BiYCl6 (Fdd2, orthorhombic) | r²SCAN+rVV10 | E_f -1.9 eV/atom
(0 1 1)-oriented CaCsAs surface (Pnma, orthorhombic) | r²SCAN+rVV10 | surface energy σ 0.5 J/m²
ZrMgAs2H (P1, triclinic), no spin | DFT-r2SCAN | V/N 17 Å3/atom
Cu in Rh at 770 °C | Our DFT code (LDA) | migration barrier for solute–vacancy exchange 0.984 eV | ν0 3.15 THz | Arrhenius activation energy of the solute diffusivity 3.97 eV | base-10 logarithm of the solute diffusivity D in cm²/s -20.68
(2 1 1)-oriented InPt2La2 surface (P4/mbm, tetragonal) | DFT-r2SCAN | surface energy σ 1.0 J/m²
Ir3Pt overlayer on Ru(0001) | RPBE with the computational hydrogen electrode | oxygen reduction overvoltage 0.949 V | hydrogen evolution reaction (HER) overpotential 0.13 V
MnO film on Mo(100) with a MnO buffer layer | VASP (PBE+U) | E_vac − EF 2.83 eV | ordering energy ΔE -16.3 meV | thin-film stress 0.0563 N/m | ideal work of separation 2.53 J/m²
OV⁰ in 3C-SiC at (0, 0, −2)% strain | ΔSCF r²SCAN with Berry-phase dipoles | Stark difference dipole along z -0.565 D